rev-vdW-DF2 gives dissociation of adsorbed Si2H6 into 2 adsorbed SiH3 on W(110) (remark: it probably has a faster way to split) a Si–Si separation in the transition state of the bond undergoing scission of 3.86 angstrom, a modulus of the imaginary harmonic frequency of the transition structure on a rigid slab of 227 cm^-1, a net Bader charge of the adsorbate at the transition state of -0.83 e and a ZPE correction to Ea,fwd of 0.00 eV.

rev-vdW-DF2 predicts that the reaction Si2* → 2 Si* on Co/Si-terminated CoSi(100) (remark: the saddle has no imaginary mode on a rigid slab) has a Si–Si separation in the transition state of the bond undergoing scission of 3.28 angstrom, a net Bader charge of the adsorbate at the transition state of 0.33 e and a ZPE correction to Ea,fwd of -0.01 eV.

rev-vdW-DF2 gives the reaction SiH3SiH* → SiH3* + SiH* on Si-terminated CoSi2(111) (remark: an earlier saddle may be higher) a Si–Si separation in the transition state of the bond undergoing scission of 3.31 angstrom, a modulus of the imaginary harmonic frequency of the transition structure on a rigid slab of 129 cm^-1, a net Bader charge of the adsorbate at the transition state of 0.03 e and a ZPE correction to Ea,fwd of -0.06 eV.

rev-vdW-DF2 gives dissociation of adsorbed Si2H6 into 2 adsorbed SiH3 on Ru(0001) at an O precoverage of 5.9 nm⁻² (cell cross-section 1.02 nm^2) a Si–Si separation in the transition state of the bond undergoing scission of 3.43 angstrom, a modulus of the imaginary harmonic frequency of the transition structure on a rigid slab of 155 cm^-1, a net Bader charge of the adsorbate at the transition state of 0.62 e and a ZPE correction to Ea,fwd of -0.03 eV.

rev-vdW-DF2 gives the dissociation of adsorbed SiH3SiH into adsorbed SiH3 and SiH on Si-terminated hexagonal MoSi2(10-11) (remark: an earlier saddle may be higher) a Si–Si separation in the transition state of the bond undergoing scission of 3.05 angstrom, a modulus of the imaginary harmonic frequency of the transition structure on a rigid slab of 79 cm^-1, a net Bader charge of the adsorbate at the transition state of 0.00 e and a ZPE correction to Ea,fwd of 0.01 eV.